Q: What does TM give for In1 La1 S2 (#166) (at 1.5 gigapascals)?
A: The electron band mass is 1.02 m_0.

Q: What does rVV10 give for F7 Pb1 Sb1 (#2) (at 1 gigapascals)?
A: The electron band mass is 1.22 m_0.

Task: estimate the HSE06 hybrid DFT result for Ba2 O7 Sn2 Sr1 (#139) (at 10 gigapascals).
Answer: electron band mass 0.37 m_0

Q: What does AM05 give for Al4 Ba1 Pb1 Se4 Te4 (#21)?
A: The electron band mass is 1.05 m_0.

Task: estimate the HSE06+D3(BJ) result for Te1 Zn1 (#166) (remark: doubtful).
Answer: electron band mass 0.20 m_0
Experimentally, Te1 Zn1 (F-43m) has an electron mass of 0.12 m_e (weighted average over directions).

Task: estimate the r2SCAN+D3(BJ) result for C1 Se2 (#136) (at 6 gigapascals).
Answer: electron band mass 0.53 m_0

Task: estimate the TASK result for O4 P1 Sc1 (#180).
Answer: electron band mass 4.13 m_0

Task: estimate the DFT (PBEsol) result for Mg6 S1 Se5 (#189).
Answer: electron band mass 0.25 m_0

Task: estimate the DFT (PBEsol) result for wolframite-type GaTaO4 (P2/c).
Answer: electron band mass 0.90 m_0

Q: What does GLLB-SC give for orthorhombic SnSe (#62) (+1.12% [010]/[001] shear strain)?
A: The electron band mass is 0.22 m_0.

Q: What does rVV10 give for C14H14N4O6 (#2) (remark: doubtful: the cell isn't fully relaxed)?
A: The electron band mass is 4.21 m_0.

Task: estimate the r2SCAN+D4 result for Bi1 Cd3 Cl3 (#6) (remark: doubtful: the cells may differ in a second way, such as a distortion that only some of them made, so their differences needn't come from the stated change).
Answer: electron band mass 0.32 m_0

Task: estimate the TASK result for C17H15NO4 (#1) (remark: doubtful).
Answer: electron band mass 5.08 m_0

Task: estimate the rSCAN result for chalcopyrite MgSiP2.
Answer: electron band mass 0.35 m_0

Task: estimate the r2SCAN meta-GGA result for Al1 As2 In4 P3 (#119).
Answer: electron band mass 0.08 m_0

Q: What does r2SCAN+rVV10 give for Ga1 N5 Sc2 Y2 (#166)?
A: The electron band mass is 0.30 m_0.